Calculations on heideite (FeTi2S4) with r2SCAN yield a states at the Fermi level of 0.39 per eV per atom.